Calculated properties

Calculations on a neutral V_C center in C1 I2 Y2 (R-3m) (35-atom simulation cell) with r²SCAN0 (remark: doubtful: the k-mesh, or the interpolation on it, may be too coarse) yield a computed widest gap near the Fermi level of 1.333 eV, a computed gap between filled and empty levels of 1.333 eV, a net spin moment of the cell of 2 μB and a largest spin moment on one atom of 0.143 μB. With PBEsol, we obtain for a neutral Co_Nb center (next to 12 Co, 3 Nb and 1 Ta) in Co8 Nb3 Ta1 (P3m1) (36-site supercell, all Δμ = 0 relative to the elemental phases) a defect formation energy of 0.54 eV. With HSEsol, we obtain for the (11-20) facet of LiNbO3-type MgSnO3 (10.5 Å thick film) a computed smallest direct gap of 2.714 eV. Calculations on an As_Si center (site 6 of 8) in Co2 Mo2 Ni3 Si8 (R3m) (on 1 of 24 sublattice sites) with PET-OMAD-S (machine-learned potential) yield a substitution energy of 0.36 eV. Calculations on Bi2 Ti1 (Fddd) with LDA yield a volume of 23.1 Å³/atom. With HSE06, we obtain for I2 Pd1 Se1 (P-1) a computed band gap of 0.78 eV. With PBEsol, we obtain for the (100) facet of Au1 Nb1 (Cmme) (7.2 Å thick film) a density of states within about 0.2 eV of the Fermi level of 0.718 states/eV per atom. With HSEsol, we obtain for the (110) facet of Al5 Co1 Cu3 Ni1 (P4mm) (4.1 Å thick film) a computed band gap of 0.00 eV. Calculations on the (100) facet of Al1 O3 V1 (P2_1/m) (14.7 Å thick film) with r²SCAN+D3(BJ) (remark: not the ground state) yield a computed band gap of 0.86 eV. Calculations on a neutral V_Se center (4-fold site) in As6 Bi1 K3 Se12 (P-3) (44-site supercell, all Δμ = 0 relative to the elemental phases) with MS0 (remark: doubtful: it includes the strain energy of another functional's geometry) yield a defect formation energy of 1.18 eV. Calculations on a neutral Al_Sc center (site 2 of 4) in Al1 N6 Sc4 Y1 (Pm) (24-site supercell, all Δμ = 0 relative to the elemental phases) with PET-OMat-S (machine-learned potential) yield a defect formation energy of 2.01 eV. Calculations on the (010) facet of Al4 As1 Ga1 Sb4 (Imm2) (10.7 Å thick film) with HSE06 yield an ionization energy of 5.24 eV. With r2SCAN, we obtain for the (100) facet of Co1 Ni1 Zr2 (P2_1/m) (9.8 Å thick film) a mean distance to the nearest neighbour of 2.616 Å, a distance between the film's outermost nuclei of 7.572 Å and a shortest distance between two atoms of 2.589 Å. With r2SCAN, we obtain for a (110) film of AgBSe2 (about 8 Å thick (on the ordered crystal's own axes)) an electron affinity of 3.72 eV. Calculations on a Cl_Br center in a sheet of Br2 S2 Zr1 (6.25% Cl doping) with HSE06 yield a height between the outermost atoms of 3.950 Å, a mean distance from the doped site to its 2 nearest neighbours of 2.615 Å and a change in area per atom of -0.435 %. Calculations on a neutral H_i center in Cd3 Se8 Zn5 (Pmm2) (32-atom simulation cell) with N12 yield a net spin moment of the cell of 0.901 μB and a largest spin moment on one atom of 0.228 μB. Calculations on the (110) surface of Nb2CrRu (P4/mmm) (6.6 Å film) with PBEsol yield a work function of 4.56 eV. Calculations on the (110) surface of Zr2TiNbN4 (P4mm) (6.7 Å film) with HSE06 (remark: doubtful: it includes the strain energy of another functional's geometry) yield a surface energy of 1.37 J/m2. Calculations on a neutral Ti_Ta center (site 1 of 2) in C6 Si3 Ta2 Ti1 (P3m1) (36-site supercell, all Δμ = 0 relative to the elemental phases) with SG4 (remark: doubtful: it includes the strain energy of another functional's geometry) yield a defect formation energy of -0.49 eV. With r²SCAN+D3(BJ), we obtain for a neutral V_As center (site 2 of 2) in As2 In6 P1 Sb3 (Cm) (24-site supercell, all Δμ = 0 relative to the elemental phases) a defect formation energy of 2.51 eV. Calculations on the (11-20) surface of RaCa2As2 (P-3m1) (9.7 Å film) with MS0 yield an electron affinity of 2.24 eV. Calculations on the (10-10) facet of Au5 Cu1 (P-62m) (4.2 Å thick film) with optB88-vdW (remark: doubtful) yield a work function of 5.62 eV. With r2SCAN, we obtain for the (010) surface of FrSeO2F (P21/m) (16.5 Å film) (remark: doubtful: the cell isn't fully relaxed) an ionization energy of 6.78 eV. Calculations on the (010) surface of In5Ge (Cmmm) (8.2 Å film) with BEEF-vdW yield a density of states within about 0.2 eV of the Fermi level of 0.486 states/eV per atom.